We ran r2SCAN on PdPt8 [I4/mmm] (remark: the magnetic order is undecided) and found that its net magnetization is 0.3 Bohr magnetons per atom.